First-principles data

Within PBEsol, the (110) Cs$_2$CrF$_6$ surface in Fm$\bar{3}$m (film thickness 12.6 Å) is found to have a surface energy σ of 0.1 J m-2.

Within PBEsol, RuAl$_2$ in I4/mmm is found to have a heat of formation of -0.7 eV atom⁻¹.

A neutral Ga vacancy (site 3 of 3) in ordered In$_{0.25}$Ga$_{0.5}$Al$_{0.25}$As in Pmm2 (32-atom host supercell, chemical potentials taken from the elemental phases) was studied in PBEsol, where its defect formation enthalpy ΔH$_f$ equals 3.2 eV.

Within PET-MAD-S 1.6 (machine-learned potential), FrRbK2BrCl3 in Pm is found to have a v$_t$ (polycrystal) of 1.621 km/s and a Debye characteristic temperature from elastic data of 160.6 K.

Within r2SCAN, Y3PbC in Pm-3m is found to have a mean density of states in a window of roughly ±0.4 eV centred on E$_F$ of 0.428 states/eV per atom.

The (110) surface of Rb2CdZn2O4 in C2/m (13.1 Å film) was studied in PBEsol, where its E$_{vac}$ − E$_{VBM}$ equals 4.1 eV.

A (001) film of VSiO3 (about 10 Å thick (on the ordered crystal's own axes), with Se for the outermost O) was studied in HSE06, where its net magnetic moment μ equals 0.5 μB per atom.

Y$_2$CrMoCSi$_2$ in Cm was studied in optPBE-vdW, where its mean density of states in a window of roughly ±0.2 eV centred on E$_F$ equals 0.357 states/eV per atom.